Simulation summary

Within CCSD(T) at the basis limit, the insertion reaction of Si(OH)(NH₂) with the H₃Si–PH₂ σ bond is found to have a complex binding energy of 7.36 kJ/mol, a ΔE‡ for insertion of 85.57 kJ/mol and a reaction energy E_rxn of -118.50 kJ/mol. the insertion reaction of SiCl(SiH₃) with the H₃Si–OH σ bond was studied in MP2 (PySCF), where its complex binding energy equals 60.72 kJ/mol, its ΔE‡ for insertion equals -26.24 kJ/mol and its reaction energy E_rxn equals -209.31 kJ/mol. Within OrbMol (a learned potential, on PBE0 structures), the insertion of GaH into H3Ge-Cl is found to have a complex binding energy of 7.69 kJ/mol, a ΔE‡ for insertion of 36.51 kJ/mol and a reaction energy E_rxn of -141.95 kJ/mol. Within OrbMol (a learned potential, on PBE0 structures), the insertion reaction of AlF with the H₃Ge–OH σ bond is found to have a complex binding energy of 48.71 kJ/mol, a ΔE‡ for insertion of 10.00 kJ/mol and a reaction energy E_rxn of -184.97 kJ/mol.